formula  space group  system  theory  remark  result
Sc4P2Se3  C2/m  -  r2SCAN meta-GGA  -  hole effective mass (harmonic mean over directions) 0.452 m₀
orthorhombic AsLiNP  #24  -  DFT (PBEsol)  -  hole effective mass (harmonic mean over directions) 0.274 m₀
tetragonal Cl5Rb2SeV  #107  -  DFT-LDA  doubtful  hole effective mass (harmonic mean over directions) 1.746 m₀
tetragonal LaO4Ta  #141  -  rSCAN  doubtful  hole effective mass (harmonic mean over directions) 1.651 m₀
orthorhombic Cs3NbO4  #44  -  r2SCAN meta-GGA  doubtful  hole effective mass (harmonic mean over directions) 5.060 m₀
hexagonal Al4C4Si  -  pressure: 3 GPa  r2SCAN meta-GGA  -  hole effective mass (harmonic mean over directions) 1.088 m₀
cubic AlC4LiN4  #215  -  SCAN+rVV10  doubtful  hole effective mass (harmonic mean over directions) 7.578 m₀
SrPtO3  P6322  on the lattice of CaPtO3  DFT-LDA  -  hole effective mass (harmonic mean over directions) 1.845 m₀
trigonal S4Se6Sn4Zr  #156  -  rSCAN  -  hole effective mass (harmonic mean over directions) 0.592 m₀
trigonal ordered BaCd0.5Zn0.5OS  #156  -  rVV10  doubtful  hole effective mass (harmonic mean over directions) 0.571 m₀
trigonal Bi2Li2Th  #164  pressure: 1 GPa  DFT (PBEsol)  -  hole effective mass (harmonic mean over directions) 0.259 m₀
SrAl2S4  I422  -  DFT-LDA  -  hole effective mass (harmonic mean over directions) 1.342 m₀; GH 29.06 GPa; polycrystalline Young's modulus (Hill) 72.28 GPa; stiffness matrix element C11 75.29 GPa; stiffness matrix element C12 25.80 GPa
Cd5ZnSSe5  P3m1  -1% biaxial strain in the (0001) plane  r2SCAN meta-GGA  -  hole effective mass (harmonic mean over directions) 0.297 m₀; elastic strain energy 1.717 meV per atom; mean biaxial stress (tension positive) -0.865 GPa
tetragonal ordered HfSn0.5Ge0.5O4  #119  strained +0.75% in shear between [110] and [001]  vdW-DF2  doubtful  hole effective mass (harmonic mean over directions) 1.629 m₀
LaLuV2O8  I-4m2  -1.6% biaxial strain in the (100) plane  r2SCAN meta-GGA  doubtful  hole effective mass (harmonic mean over directions) 1.520 m₀
monoclinic MgNa4Se6Si2  #5  -1% axial strain in the [100] direction  LAK  doubtful  hole effective mass (harmonic mean over directions) 1.461 m₀